Calculated properties

Within r2SCAN molecular dynamics, the recoil ejection of SiH2 from the surface of Si(100)-(2×1), with one H on each dimer atom, then modified (added HCl: 1.7 per nm²) (kick along the outward normal to the group SiH2 as a whole, which has 2 Si-Si bonds to the surface and whose Si lies 1.82 Å below the highest atom, 1.18 nm² cell at 0 K, one trajectory after a recoil of 6.457 eV) is found to have a net spin moment inside the atomic spheres of the SiH2 at 206.84 fs of 0.00 Bohr magnetons and a net spin moment inside the atomic spheres of the SiH2 at 284.62 fs of 0.00 Bohr magnetons.